| compound | space group | system | functional | remark | result |
|---|---|---|---|---|---|
| SrPdRhGe2 | I-4m2 | - | r2SCAN meta-GGA | - | density of states N(E) averaged over approximately EF ± 0.4 eV 0.576 states/eV per atom |
| Al2Pd2Ti3 | R-3m | neutral Al-on-Ti antisite defect (next to 6 Al, 4 Pd and 4 Ti), 28 atoms/cell | HSE06 hybrid DFT | - | density of states N(E) averaged over approximately EF ± 0.4 eV 0.328 states/eV per atom; spin polarisation near the Fermi level 16.56 %; net spin magnetisation per cell 13.42 μ_B; highest spin moment of any atom 1.299 μ_B |
| Sn4Cu3AgCa2 | C222 | - | r2SCAN meta-GGA | - | density of states N(E) averaged over approximately EF ± 0.4 eV 0.366 states/eV per atom |
| Al3AgMn2 | P4/mmm | neutral Al-on-Mn antisite defect, 24 atoms/cell | r2SCAN meta-GGA | - | density of states N(E) averaged over approximately EF ± 0.4 eV 0.389 states/eV per atom; spin polarisation near the Fermi level -10.70 %; net spin magnetisation per cell 19.55 μ_B; highest spin moment of any atom 3.028 μ_B |
| NiPt2Hf | P4/mmm | Ta-on-Hf substitution, substitution level 1/8 | SOGGA | - | density of states N(E) averaged over approximately EF ± 0.4 eV 0.469 states/eV per atom |
| Zr3Te2 | I4/mmm | - | HSE06+D3(BJ) | - | density of states N(E) averaged over approximately EF ± 0.4 eV 0.413 states/eV per atom |
| YScB4 | P6/mmm | neutral Y vacancy, 24-atom cell | DFT (PBEsol) | - | density of states N(E) averaged over approximately EF ± 0.4 eV 0.289 states/eV per atom |
| purple plague (Al2Au) | - | Rh-on-Al substitution, substitution level 1/32 | DFT (PBEsol) | doubtful | density of states N(E) averaged over approximately EF ± 0.4 eV 0.348 states/eV per atom |